{"formula": "Rb2HfBr4I2", "sg": "C2/m", "case": "+2.4% uniaxial strain along [010], other dimensions held", "xc": "r2SCAN meta-GGA", "static dielectric constant ε_0": 8}
{"formula": "SrOs2O6", "sg": "P-31m", "xc": "MACE-MPA-0 (machine-learned potential)", "bulk elastic modulus [GPa]": 83}
{"formula": "BaO", "sg": "F-43m", "xc": "DFT-LDA", "atomic volume [Å3/atom]": 25}
{"formula": "LaSbS2F2", "sg": "Pmn2_1", "xc": "DFT-LDA", "harmonic mean of the directional hole effective masses [m0]": 1.334}